Q: What does DFT (r2SCAN) give for Te substituting for In in InS in Pnnm (12.5% Te)?
A: The lattice parameter along the a axis is 4.144 angstrom, the cell parameter along the b axis is 11.32 angstrom, the unit cell dimension c is 3.968 angstrom, the average of the 4 shortest interatomic distances from the doping site is 2.873 angstrom and the volume change per atom is -6.431 %.

Task: estimate the DFT (r2SCAN) result for Ga substituting for Al (next to 3 As and 1 Sb) in In5Al2As4Sb3 in Cm (1 in 6).
Answer: lattice parameter along the a axis 7.575 angstrom, cell parameter along the b axis 4.373 angstrom, unit cell dimension c 25.19 angstrom, average of the 4 shortest interatomic distances from the doping site 2.633 angstrom and volume change per atom 0.050 %

Q: What does DFT (r2SCAN) give for Pt3NiAl4 in P4/mmm?
A: The lattice parameter along the a axis is 5.914 angstrom and the unit cell dimension c is 3.151 angstrom.

Q: What does DFT (r2SCAN) give for a Mn atom occupying an Ir lattice site in NiAs-type IrSn (Mn doping level: 16.7%)?
A: The lattice parameter along the a axis is 4.063 angstrom, the unit cell dimension c is 5.542 angstrom, the average of the 8 shortest interatomic distances from the doping site is 2.786 angstrom and the volume change per atom is 2.034 %.

Experiment gives V3As (Pm-3n) a = 4.75 Å (A15).
Task: estimate the DFT (r2SCAN) result for A15 V3As.
Answer: lattice parameter along the a axis 4.704 angstrom

Task: estimate the DFT (r2SCAN) result for ScHfPd6 in P4/mmm.
Answer: lattice parameter along the a axis 3.972 angstrom and unit cell dimension c 7.966 angstrom

Q: What does DFT (r2SCAN) give for Pb2CdSnSe4 in P2/m?
A: The lattice parameter along the a axis is 7.353 angstrom, the cell parameter along the b axis is 4.254 angstrom and the unit cell dimension c is 7.393 angstrom.

Task: estimate the DFT (r2SCAN) result for Na2AuCoO4 in Amm2 (remark: not the ground state).
Answer: lattice parameter along the a axis 5.664 angstrom, cell parameter along the b axis 3.547 angstrom and unit cell dimension c 11.03 angstrom

Q: What does DFT (r2SCAN) give for MgZrGa6 in P4/mmm?
A: The lattice parameter along the a axis is 5.846 angstrom and the unit cell dimension c is 4.022 angstrom.

Task: estimate the DFT (r2SCAN) result for an Al atom occupying a Cr lattice site in CaLa2CrO6 in R-3 (1 out of 4).
Answer: lattice parameter along the a axis 5.780 angstrom, unit cell dimension c 13.54 angstrom, average of the 6 shortest interatomic distances from the doping site 1.925 angstrom and volume change per atom -0.488 %

Q: What does DFT (r2SCAN) give for an Al atom occupying a Zn lattice site in zinc peroxide in Pa-3 (1 out of 16)?
A: The lattice parameter along the a axis is 4.861 angstrom, the average of the 6 shortest interatomic distances from the doping site is 1.931 angstrom and the volume change per atom is -0.732 %.

Task: estimate the hybrid DFT (HSE06) result for InGaPAs in P2221.
Answer: lattice parameter along the a axis 5.758 angstrom, cell parameter along the b axis 5.805 angstrom, unit cell dimension c 5.754 angstrom, D_calc 5.015 g cm⁻³, mean distance to the closest neighbouring atom 2.454 angstrom and average nearest-neighbor distance around Ga (CN = 4) 2.435 angstrom

Q: What does DFT (r2SCAN) give for a Pt atom occupying an Ir lattice site in VIr3 in Pm-3m (1 out of 24)?
A: The lattice parameter along the a axis is 3.812 angstrom, the average of the 12 shortest interatomic distances from the doping site is 2.713 angstrom and the volume change per atom is 0.207 %.

Task: estimate the DFT (r2SCAN) result for Ca8PtIn2 in P-1.
Answer: lattice parameter along the a axis 5.422 angstrom, cell parameter along the b axis 7.213 angstrom and unit cell dimension c 9.750 angstrom

Task: estimate the DFT (r2SCAN) result for Cd3Zn2S3Se2 in Imm2.
Answer: lattice parameter along the a axis 4.056 angstrom, cell parameter along the b axis 4.078 angstrom and unit cell dimension c 29.24 angstrom

Q: What does DFT (r2SCAN) give for a Ru atom occupying a Ti lattice site in γ-titanium aluminide in P4/mmm (Ru doping level: 12.5%)?
A: The lattice parameter along the a axis is 2.793 angstrom, the unit cell dimension c is 4.020 angstrom, the average of the 12 shortest interatomic distances from the doping site is 2.792 angstrom and the volume change per atom is -2.310 %.

Task: estimate the DFT (PBEsol) result for CuBiO3 in Pnma.
Answer: lattice parameter along the a axis 6.597 angstrom, cell parameter along the b axis 7.002 angstrom, unit cell dimension c 5.290 angstrom, D_calc 8.713 g cm⁻³, mean distance to the closest neighbouring atom 1.948 angstrom and minimum interatomic distance 1.842 angstrom

Task: estimate the DFT (r2SCAN) result for Zn substituting for Pt in PtSi2 in Fm-3m (1 in 16).
Answer: lattice parameter along the a axis 5.781 angstrom, average of the 8 shortest interatomic distances from the doping site 2.523 angstrom and volume change per atom 0.732 %

Task: estimate the DFT (r2SCAN) result for a Ge atom occupying a Ga lattice site (site 2 of 3) in In5Ga3P4As4 in Cm (1 out of 6).
Answer: lattice parameter along the a axis 27.06 angstrom, cell parameter along the b axis 4.174 angstrom, unit cell dimension c 7.157 angstrom, average of the 4 shortest interatomic distances from the doping site 2.506 angstrom and volume change per atom 0.916 %

Q: What does DFT (r2SCAN) give for an In atom occupying an Al lattice site (site 2 of 4) in GaAlP2 in C2 (1 out of 8)?
A: The lattice parameter along the a axis is 7.773 angstrom, the cell parameter along the b axis is 21.93 angstrom, the unit cell dimension c is 5.497 angstrom, the average of the 4 shortest interatomic distances from the doping site is 2.509 angstrom and the volume change per atom is 1.407 %.

Task: estimate the DFT (r2SCAN) result for Nb2Pd in P4/nmm.
Answer: lattice parameter along the a axis 3.305 angstrom and unit cell dimension c 9.340 angstrom

Q: What does DFT (r2SCAN) give for an Ag atom occupying a Ga lattice site in zincblende gallium nitride in F-43m (1 out of 16)?
A: The lattice parameter along the a axis is 4.527 angstrom, the average of the 4 shortest interatomic distances from the doping site is 2.178 angstrom and the volume change per atom is 1.978 %.

Q: What does DFT (r2SCAN) give for Co4CuAl5 in P4/mmm?
A: The lattice parameter along the a axis is 2.824 angstrom, the unit cell dimension c is 14.51 angstrom, the D_calc is 6.232 g cm⁻³, the mean distance to the closest neighbouring atom is 2.456 angstrom and the minimum interatomic distance is 2.443 angstrom.

Q: What does DFT (r2SCAN) give for BaTaO3 in Pm-3m?
A: The lattice parameter along the a axis is 4.092 angstrom, the D_calc is 8.879 g cm⁻³, the mean distance to the closest neighbouring atom is 2.215 angstrom and the average nearest-neighbor distance around Ta (CN = 6) is 2.046 angstrom.

Task: estimate the DFT (PBEsol) result for CmCl3 in P63/m.
Answer: lattice parameter along the a axis 7.340 angstrom, unit cell dimension c 4.121 angstrom, D_calc 6.103 g cm⁻³, mean distance to the closest neighbouring atom 2.826 angstrom and minimum interatomic distance 2.826 angstrom

Q: What does DFT (r2SCAN) give for an I atom occupying a Te lattice site (site 2 of 2) in Zn7S5Te2 in Cm (I doping level: 16.7%)?
A: The lattice parameter along the a axis is 17.13 angstrom, the cell parameter along the b axis is 3.957 angstrom, the unit cell dimension c is 9.781 angstrom, the average of the 4 shortest interatomic distances from the doping site is 2.798 angstrom and the volume change per atom is 0.927 %.

Task: estimate the DFT (r2SCAN) result for HfFe5 in F-43m.
Answer: lattice parameter along the a axis 6.838 angstrom

Task: estimate the DFT (r2SCAN) result for SrRh2Bi2 in P21/m.
Answer: lattice parameter along the a axis 4.860 angstrom, cell parameter along the b axis 4.788 angstrom, unit cell dimension c 10.43 angstrom, D_calc 9.739 g cm⁻³, mean distance to the closest neighbouring atom 2.799 angstrom and lattice angle β of the conventional cell 92.06 deg

Q: What does DFT (r2SCAN) give for an Au atom occupying a Pt lattice site in VRuFePt in Pmmm (1 out of 8) (remark: doubtful)?
A: The lattice parameter along the a axis is 3.610 angstrom, the cell parameter along the b axis is 3.820 angstrom, the unit cell dimension c is 3.981 angstrom, the average of the 12 shortest interatomic distances from the doping site is 2.715 angstrom and the volume change per atom is 0.422 %.

Task: estimate the DFT (r2SCAN) result for a Sn atom occupying a Sb lattice site (next to 6 Zr) in HfZrBiSb in P-3m1 (1 out of 8).
Answer: lattice parameter along the a axis 4.153 angstrom, unit cell dimension c 13.63 angstrom, average of the 6 shortest interatomic distances from the doping site 2.867 angstrom and volume change per atom 0.052 %

Q: What does hybrid DFT (HSE06) give for a Cr atom occupying a Si lattice site (site 1 of 2) in keatite (silica) in P43212 (1 out of 12)?
A: The lattice parameter along the a axis is 7.533 angstrom, the unit cell dimension c is 9.136 angstrom, the average of the 4 shortest interatomic distances from the doping site is 1.744 angstrom and the volume change per atom is 1.454 %.

Task: estimate the DFT (r2SCAN) result for Co4AgSe8 in I-4m2.
Answer: lattice parameter along the a axis 7.122 angstrom and unit cell dimension c 10.07 angstrom